DFT results

formula, space group, case, method, remark, theoretical Eg (direct) [eV], experiment
PbTiO3, Amm2, -, GLLB-SC, -, 3.757, -
NaSH, Pbcm, -, PBE0@PBE, -, 5.013, -
WO3 (tungsten(VI) oxide), No. 221, -, GW (G₀W₀@PBEsol), -, 2.263, "WO3 (P21/c): smallest direct gap = 3.5 eV (direct optical gap, photoelectrochemical)"
Ge3SeTe2, No. 12, -, HSE03, -, 0.422, -
CaCo2Se4, No. 227, -, TASK, -, 1.252, -
Ca2ZrSnO6, No. 123, on the lattice of Pb2ZrSnO6, PBEsol, -, 2.497, -
HfO2, P42/nmc, +1% biaxial strain in the (001) plane, GW (G₀W₀@PBE), -, 6.069, unstrained HfO2 (phase not stated): smallest direct gap = 5.9 eV
ZrPCl, No. 156, -0.8% biaxial strain in the (0001) plane, GW (G₀W₀@PBE), -, 2.436, -
TiS2 (titanium disulfide), -, ultrathin sheet, PBE, doubtful: the gap is so narrow that the bands may be crossed or inverted, 0.433, -
galena (lead(II) sulfide), -, -, HSE06, -, 0.781, "smallest direct gap = 0.41 eV (rocksalt, 300 K)"
Ba2TiPbO6, Fm-3m, -, HSE06, -, 3.048, -
Li6CdO4, No. 137, on the lattice of Li6ZnO4, HSE06, -, 4.755, -